DFT results

We ran HSE06 ΔSCF on r2SCAN geometries on a Zn atom (neighbours O at 1.91, 1.92, 2.02 and 2.02 Å; nearest metal In at 2.88 Å) in a-In–Ga–Zn–O with cation ratio In:Ga:Zn = 4:2:3 (quenched sample no. 1, free of defects) (remark: not checked against measurements; a learned potential made the glass) and found that its E$_B$(Zn 2p) − ⟨E$_B$(Zn 2p, defect-free film)⟩ is 0.15 eV.

When a free-standing (-111) film of 5 cation layers cut from monoclinic (P21/c) Hf0.5Zr0.5O2 (Hf and Zr in alternate planes, with 3 NH3 taken up on each face per 44 Å² cell) is calculated with PBEsol on r2SCAN+rVV10 geometries (remark: not checked against measurements; sensitive to the arrangement of H), the size of the vacuum-level shift from one face to the other is 0.02 eV.

We ran HSE06 on O-vacancy defect near the interface between Al$_2$O$_3$ and GaN(0001) (3.1 Å into amorphous Al$_2$O$_3$ from interface 1 (Ga face, (0001), of GaN), site bonded to 3 Al) (remark: one site in one model; a metastable level; this method missed its lab check) and found that its trap energy E$_T$ − E$_V$ for the +1/0 transition, with respect to the GaN valence band is 2.47 eV, its depth of the (+1/0) level below the GaN conduction band minimum is 0.74 eV, its +1/0 trap level above the valence band edge of amorphous Al$_2$O$_3$ is 3.22 eV and its E$_C$ − E$_t$ (+1/0, a-Al$_2$O$_3$) is 2.22 eV.

When the reaction CHCHCHCHCH* → CHCHCCHCH* + H* on Si-terminated NiSi2(111) is calculated with harmonic transition-state theory on optB88-vdW//rev-vdW-DF2 (remark: the same calculation in rev-vdW-DF2 missed its lab check on barriers), the log10 of the rate constant of the forward reaction in s⁻¹ at 200 °C is 3.2, the log10 of the rate constant of the forward reaction in s⁻¹ at 300 °C is 5.0, the log10 of the rate constant of the forward reaction in s⁻¹ at 400 °C is 6.2 and the base-10 logarithm of the per-site reverse rate constant in s⁻¹ at 300 °C and unit coverages is 2.9.

When the reaction H2O(g) → OH* + H* (dissociative adsorption) at the two atoms of one dimer (bare Ge and bare Ge) on Si(001)-(2×1):H surface, apart from the reacting sites (in-plane supercell area 2.36 nm²) is calculated with r2SCAN+rVV10, the r(O-Ge), bond formed, in the product geometry is 1.80 Å and the r(H-Ge), bond formed, in the product geometry is 1.54 Å.

When an O atom (bonded to 1 In and 4 Zn at 1.96 to 2.44 Å) in a-InZnO (In:Zn = 1:3) (quenched sample no. 2, free of defects) is calculated with LAK on r2SCAN geometries (remark: such values missed their lab check; a learned potential made the glass), the oxygen-17 quadrupolar coupling C_Q is -1.77 MHz.

When the band of the Si-H stretch of SiH2 bonded to two Si (the lower in wavenumber of 2 such; one mode per cell) at the reacting site before the step H* + H* → H2(g) (with both atoms from the first of two neighbouring top atoms that aren't dimerised (SiH-H and GeH-H); each site atom also has an outer H) on Si(001)-(2×1) surface covered with adsorbed hydrogen (2.4 nm² per periodic cell) is calculated with PBEsol (remark: not checked against measurements; rough, from few k-points), the in-plane IR intensity per cell (x + y) is 110 km/mol.

When the reaction Ni* + 2 Cl* + 2 C2H6(g) → Ni vacancy + Ni(C2H5)2(g) + 2 HCl(g) at a top Ni atom (originally bonded to 5 Cl) on NiCl$_2$(10$\bar{1}$4) slab (1.44 nm² slab cell) is calculated with RPBE//r2SCAN+rVV10 (remark: r2SCAN+rVV10 missed its lab check on which materials etch; its electronic state is in doubt), the overall energy of reaction per atom etched is 4.21 eV.

We ran r2SCAN on an O atom (bonded to 2 Ga and 1 Zn; 3.46 Å from the defect) at interstitial H (charge +1; as a hydroxyl; nearest metals Zn at 2.4 Å, Zn at 2.6 Å, Zn at 2.6 Å, Zn at 3.0 Å and Ga at 3.0 Å) in a-GaZnO (Ga:Zn = 1:5) (remark: not checked against measurements; a learned potential made the glass; without the cell's charged background, about 0.2 eV higher per unit of positive charge; with the core hole its sign may differ) and found that its initial-state O 1s core-level binding energy shift relative to the O average in the defect-free film is 0.29 eV and its O 1s binding energy shift in the initial-state approximation, relative to the same atom without the defect is 0.07 eV.

We ran optB88-vdW//rev-vdW-DF2 on acac loss from adsorbed AlH$_2$(acac), giving AlH$_2$* + acac*, on Ir(111) (acac: acetylacetonate) (remark: this method puts whole depositions too far uphill; a bond is so stretched that an adsorbate may be little more than its pieces) and found that its reaction energy with each species adsorbed separately is 1.56 eV.

We ran r2SCAN+rVV10//rev-vdW-DF2 on H adatom on Ru(0001) precovered with 12.6 O atoms per nm² (slab cell with a surface area of 1.59 nm²) (remark: the same calculation in rev-vdW-DF2 missed its lab check on clean surfaces; the clean surface's cell may differ in width) and found that its E$_{ads}$ − E$_{ads}$(clean surface), positive if weaker is 0.49 eV.

We ran r2SCAN on a B-for-Si substitution neighboring an Al-for-Si substitution in 4H-SiC in P6$_3$mc (4H polytype, charge 0, Cs symmetry, local vibrational mode: the 2nd highest of 3, in a phonon gap) (remark: its lab check passed, but had no case like this; the structure may be metastable in r2SCAN) and found that its mode frequency (harmonic) is 690 cm⁻¹, its harmonic vibrational frequency with the defect's ¹¹B replaced by ¹⁰B is 694 cm⁻¹ and its ω$_{harm}$ (one ¹²C → ¹³C, 1.68 Å from defect B) is 680 cm⁻¹.

When the initial uptake of isopropoxodimethylaluminium after the inhibitor (dimethylamino)trimethylsilane (100 Pa; a layer with a one-molecule gap in each cell wherever it stays) on pristine W(110) compared to a-SiO$_2$ with a surface OH density of 4.1 per nm² (precursor pressure of 10 Pa) is calculated with transition-state theory on rev-vdW-DF2//r2SCAN+rVV10 (no better than guessing on published processes) (remark: this method missed its lab check on sticking probabilities; first steps on ideal surfaces, not a film's selectivity; one patch of a glass that a learned potential made; the reference surface relaxed to a lower form; the slab has a lower form; this approach missed its lab check on selectivity; uptake on SiO2 is rough; uptake on W(110) may be too high), the base-10 logarithm of the uptake rate on W(110) relative to SiO$_2$ at 150 °C is 1.4 and the base-10 logarithm of the uptake rate on W(110) relative to SiO$_2$ at 250 °C is 2.5.

We ran rev-vdW-DF2 on SiCl$_3$F_ad → SiCl$_2$F_ad + Cl_ad on RhSi(011) (MnP-type, Si-terminated, axes b < a < c) (remark: not checked against measurements) and found that its reaction energy with each species adsorbed separately is -1.30 eV.

We ran r2SCAN-D4//ωB97X-D3(BJ) on the gas-phase dissociative electron attachment e⁻ + TaMeCl3 → TaCl3⁻ + CH3 (remark: not checked against measurements; a ground state's spin is unsure) and found that its thermodynamic threshold energy at 0 K is 1.44 eV.

When an O atom (bonded to 3 In and 1 Ga at 1.86 to 2.23 Å) in a-InGaO (In:Ga = 1:1) (quenched sample no. 4, free of defects) is calculated with LAK on r2SCAN geometries (remark: such values missed their lab check; a learned potential made the glass), the oxygen-17 quadrupolar coupling C_Q is 2.06 MHz.

We ran r2SCAN+rVV10 on the etch step HF(g) → F (on 2 In) + H (on 1 O) (HF splitting its H-F bond, starting over In and O) on bare bixbyite In2O3(111) (1.78 nm² cell) and found that its E$_{HOMO}$ (slab, before reaction, vs. vacuum) is -6.52 eV, its position of the slab's lowest empty level prior to reaction, with the vacuum level set to zero is -5.14 eV and its change in outward dipole moment per cell from the initial surface to the adsorbed products is 0.13 e Å.

We ran B3LYP-D4/C-PCM with no outer waters on [Co(C$_3$H$_2$O$_4$)$_2$(H$_2$O)$_2$]²⁻(aq) (octahedral, quartet, ligand bound by 4 carboxyl O; ligand, in any protonation state: malonate) and found that its bond distance from cobalt to the nearest carboxyl oxygen of the ligand is 2.069 Å, its length of the longest cobalt–carboxyl oxygen bond is 2.079 Å and its Co–OH₂ distance is 2.207 Å.

When a P-for-Ti substitution in rutile TiO$_2$ in P4$_2$/mnm (chemical potentials referenced to the elemental phases) is calculated with HSE06 (remark: a hybrid suits this metal reservoir poorly; not checked against measurements), the formation energy with the Fermi level at midgap is 3.87 eV, the favored charge state for the Fermi level at the gap center is 1 e, the formation energy (charge +1, Fermi level at VBM) is 2.16 eV and the formation energy (charge 0, Fermi level at VBM) is 5.14 eV.

When gaseous Mo(CO)(N2) (name: carbonyl(dinitrogen)molybdenum) is calculated with ωB97M-V//ωB97X-D3(BJ) (remark: a ground state's spin is unsure; spin-contaminated), the contribution of nitrogen 2p atomic orbitals to the molecular orbital holding the excess electron in the relaxed anion is 53 %, the contribution of molybdenum 4d atomic orbitals to the molecular orbital holding the excess electron in the relaxed anion is 41 % and the root-mean-square (RMS) radius of the orbital occupied by the extra electron in the geometry-optimized anion is 1.9 Å.

When an O atom (bonded to 1 Ga and 3 Zn at 1.90 to 2.24 Å) in amorphous Ga-Zn oxide (Ga:Zn = 1:2) (defect-free, quenched sample 2) is calculated with LAK on r2SCAN geometries (remark: such values missed their lab check; a learned potential made the glass), the oxygen-17 quadrupolar coupling C_Q is -2.44 MHz.

We ran RPBE//rev-vdW-DF2 on SiCl$_4$* dissociation to SiCl$_3$* and Cl* on the Ni/Si-terminated NiSi(111) surface with 2.6 preadsorbed Si atoms per nm² (slab cell with a surface area of 1.16 nm²) (remark: the reactant is unbound in this method, so this means little) and found that its barrier height from the adsorbed reactant to the transition state is 0.87 eV.

When Sr-doped polar orthorhombic ZrO$_2$ (Pca2₁) with Sr on 3.12% of cation sites and charge-compensating vacancies on 1.56% of O sites ((001)-oriented film at 0% biaxial strain, single Zr$_{31}$SrO$_{63}$ special quasirandom structure) is calculated with r2SCAN+rVV10, the density ρ is 5.961 g/cm^3 and the effective polar phonon frequency is 300 cm⁻¹.

We ran r2SCAN+rVV10 on the ligand transfer F* + SnCl4 → Cl* + SnFCl3, which hands Cl to a top Hf atom (originally bonded to 5 F and 1 O) on amorphous HfO$_2$ surface with an F coverage of 6.7 nm⁻² (1.19 nm² slab cell) (remark: one patch of a glass that a learned potential made; the surface is metastable, as it has a lower form) and found that its Bader charge of the reacting Hf at the TS is 2.78 e, its Bader charge of the reacting F at the TS is -0.74 e, its Bader charge of the reacting Sn at the TS is 2.28 e and its Bader charge of the reacting Cl at the TS is -0.66 e.

We ran TASK on r2SCAN+rVV10 geometries on an MFM capacitor at V = 0 (film: Pca21 Hf$_{0.5}$Zr$_{0.5}$O$_2$ (001), both electrodes: Mo (110)) (8 cation planes thick, ordered alloy, bcc Mo strained to fit the film, abrupt single-domain model, polarization counted from cubic fluorite, with 1 O removed for each outermost cation at its top interface, polarized toward the top interface) (remark: not checked against measurements) and found that its Δ(E$_{CBM}$ − E$_F$) at the top interface relative to the stoichiometric termination is -1.19 eV.

When an O atom (neighbours In at 2.08 Å (which has 4 O), In at 2.10 Å (6 O), In at 2.12 Å (6 O); 3.67 Å from the defect) at interstitial H (charge -1; as H on metal; nearest metals In at 1.8 Å, Zn at 1.8 Å, In at 3.0 Å, Zn at 3.1 Å and Zn at 3.2 Å) in a-In–Ga–Zn–O with cation ratio In:Ga:Zn = 2:1:2 is calculated with HSE06 on r2SCAN geometries (remark: such values missed their lab check; a learned potential made the glass; usually not the lowest form at this charge), the oxygen-17 quadrupolar coupling C_Q is 4.96 MHz and the η$_Q$ is 0.46.

When the reaction Si-O + HCl → Si-Cl + H-O of one molecule with one Si-O bond in fluorosilicate glass (SiOF) with 7% F (modelled as Si36F8O68) (at one 1.62 Å bond picked for a low transition state, with the attacked Si bonded to 4 O, and the leaving O to 2 Si at an angle of 131° to the bond) is calculated with PBE0-D3(BJ) on r2SCAN+rVV10 geometries (remark: the glass is a bond-switching model), the theoretical band gap E$_g$ at Γ of the pristine host (no molecule present) is 8.45 eV, the theoretical HOMO–LUMO gap of the reactant-complex cell at Γ is 7.86 eV and the theoretical supercell band gap at Γ in the product state is 8.00 eV.

We ran PBE0-D3(BJ)//ωB97X-D3(BJ) on the gas-phase DEA reaction LaCl$_2$Br + e⁻ → LaClBr + Cl⁻ (remark: not checked against measurements) and found that its thermodynamic threshold energy at 0 K is 1.73 eV.

We ran r2SCAN+rVV10 on Ti(NMe2)4 adsorbed on β-Si3N4(0001) with 6.0 NH2 and 6.0 NH per nm² (coverage 0.67 per nm², intact) and found that its distortion energy of the surface on adsorption is 0.02 eV, its deformation energy of the adsorbate is 0.10 eV, its interaction energy (E$_{int}$) of the distorted fragments, adsorbate and surface is -1.00 eV and its change in nonlocal dispersion energy on adsorption is -0.58 eV.

We ran r2SCAN on wurtzite GaN ((0001) film at +3% biaxial strain, lowest unconstrained path found for polarization reversal in 48 formula units) (remark: not checked against measurements) and found that its switching barrier E$_b$ is 103.0 meV per formula unit.

When the etch step (*O)2GeF2 + HF(g) → (*O)GeF3 + *OH (HF breaking the Ge-O back bond; once the site has reacted with 1 HF; Ge in place of the reacting Si atom) on α-cristobalite SiO2(101) with 4.9 single silanols per nm² (1.63 nm² cell) is calculated with HSE06-D3(BJ)//r2SCAN+rVV10 with a ωB97M-V cluster correction (remark: r2SCAN+rVV10 missed its lab check on barriers), the E$_a$ (from the adsorbed state) is 0.95 eV, the E(TS) − E(separated reactants) is 0.35 eV and the E$_a$,rev is 0.57 eV.

When an O atom (bonded to 3 In and 1 Zn; 3.38 Å from the defect) at an O vacancy (charge +2; the missing O was bonded to 1 In, 1 Ga and 1 Zn; nearest metals Zn at 2.4 Å, Ga at 2.7 Å, In at 2.8 Å, Zn at 3.2 Å and Zn at 3.3 Å) in a-In–Ga–Zn–O with cation ratio In:Ga:Zn = 5:1:6 is calculated with LAK on r2SCAN geometries (remark: such values missed their lab check; a learned potential made the glass), the oxygen-17 quadrupolar coupling C_Q is 1.52 MHz.